First-principles data

When adsorbed CHCC on Si-terminated TaSi$_2$(10$\bar{1}$2) is calculated with rev-vdW-DF2 (remark: the surface itself rearranges), the shortest C–Si bond length between adsorbate and surface is 1.82 angstrom, the shortest C–Ta bond length between adsorbate and surface is 2.27 angstrom, the longest C–C bond in the adsorbed species is 1.41 angstrom and the C–H bond length in the adsorbate is 1.10 angstrom.

We ran r²SCAN+rVV10//rev-vdW-DF2 on solid Al2(tmeda)(Me)6 (molecular crystal, space group P21/c, Z = 2 in the primitive cell) (remark: the same calculation in rev-vdW-DF2 missed its lab check on differences between like compounds; melting and decomposition are ignored; a very soft mode may overstate the entropy and pressure) and found that its common logarithm of the equilibrium vapor pressure in Pa at 25 °C is -5.2, its common logarithm of the equilibrium vapor pressure in Pa at 100 °C is -0.4, its common logarithm of the equilibrium vapor pressure in Pa at 150 °C is 1.8, its common logarithm of the equilibrium vapor pressure in Pa at 200 °C is 3.5 and its subl. temp. (VP = 1 mmHg) is 432 K.

When the ligand transfer F* + SiCl3(CH3) → Cl* + SiFCl2(CH3), which hands Cl to a top Al atom (originally bonded to 3 O and 3 F) on fluorinated alpha-Al$_2$O$_3$(0001), 15.3 F/nm² (1.37 nm² slab cell) is calculated with HSE06-D3(BJ)//r²SCAN+rVV10 (remark: not checked against measurements), the E$_{ads}$ before reaction (negative = bound) is -0.45 eV and the ΔE$_r$ between separated reactants and separated products, surface in its lowest-lying structure found is 0.53 eV.

When wurtzite AlN with Mg and Zr substituting for 12.5% and 12.5% of all cations, respectively, and successively filling neighboring (0001) planes (σ = 0, Al$_{36}$Mg$_6$Zr$_6$N$_{48}$ supercell) is calculated with HSE (remark: not checked against measurements), the cell length a is 3.182 angstrom and the c-axis lattice parameter is 5.129 angstrom.

We ran r²SCAN + Landauer transport on interstitial B at the Σ11 (113)[1-10] symmetric tilt grain boundary in L12 Al3Sc (1.81 solute atoms per nm²) (remark: this method missed its lab check on pure metals' clean boundaries; may not be converged) and found that its segregation-induced change in GB specific resistance is -0.24 fΩ m², its Sharvin-corrected specific resistance is 1.49 fΩ m², its ⟨R⟩, average electron reflection probability is 46.1 % and its Landauer conductance per unit area is 0.3087 ×10¹⁵ S/m².

We ran DD-PBE0 on HSE06 geometries on the H interstitial paired with an O-site vacancy in m-HfO$_2$ (charge -2, spin 1/2, on the O site with 4 Hf at a mean 2.20 Å, about C1 symmetry, nucleus: Hf with 1 H at 2.05 Å and 6 O at 2.06 to 2.28 Å, 3.22 Å from the atom with the most spin) (remark: hardly checked against measurements for such a metal; the orbital term is left out, and may be large; the isotropic part lacks core polarization) and found that its A$_{iso}$(¹⁷⁷Hf) is 17.1 MHz and its b(¹⁷⁷Hf) in A∥ = a + 2b is 3.74 MHz.

When Ta-doped Σ7 (21$\bar{3}$0)[0001] symmetric tilt grain boundary of hcp Ru (Ru-site substitution, d = 1.1 Å from the GB plane, GB area per solute 0.61 nm²) is calculated with r²SCAN (remark: this method missed its lab check), the dopant or impurity segregation energy, bulk Ru substitutional site as zero (negative if trapped) is -0.46 eV.

When an isolated Ta⁰–Bi⁰ atom pair (pair potential normalized to the Coulomb repulsion of the bare nuclei, lowest electronic state obtained) is calculated with scalar-relativistic r²SCAN (remark: not checked against measurements), the screening function at r = 0.45 Å is 0.0411, the screening function at r = 0.5 Å is 0.0318, the screening function at r = 0.6 Å is 0.0197, the screening function at r = 0.7 Å is 0.0128, the screening function at r = 0.8 Å is 0.00851 and the screening function at r = 0.9 Å is 0.00580.

When the SiI$_3$⁺ + Cl + 2e⁻ channel in electron ionization of gaseous SiClI$_3$ is calculated with CCSD(T)//ωB97X-D3(BJ) (remark: not checked against measurements), the minimum energy thermochemically required for the reaction at 0 K is 11.46 eV.

We ran r²SCAN on the O-site N dopant in low-density a-InGaZnO$_4$ (4.75 g/cc) (original O-site coordination: 1 Ga + 2 In at 1.82, 2.15 and 2.16 Å, respectively) (remark: a learned potential made the glass; not checked against measurements, and a related check on crystals missed; a single hole may be bound too weakly; one site in one model; the holes would rather be in the valence band) and found that its (+/0) defect level below the bottom of the conduction band is 1.64 eV and its (+/0) defect level above the top of the valence band is -0.04 eV.

We ran r²SCAN+rVV10//rev-vdW-DF2 on the MoO$_2$(NH)Cl adsorbate on the mixed molybdenum/nitrogen termination of beta-Mo$_2$N(001) (remark: the same calculation in rev-vdW-DF2 missed its lab check; the program warned about an electronic state) and found that its formation energy relative to Mo(s), HCl(g), NH$_3$(g), H$_2$O(g) and H$_2$(g) is -4.86 eV.

We ran RPBE//rev-vdW-DF2 on the reaction AlCl3* + CuCl* → AlCl4* + Cu* on Al-terminated θ-CuAl2(001) (remark: this method puts whole depositions too far uphill; the surface itself rearranges) and found that its surface reaction energy ΔE, each adsorbate in its own cell is 0.27 eV.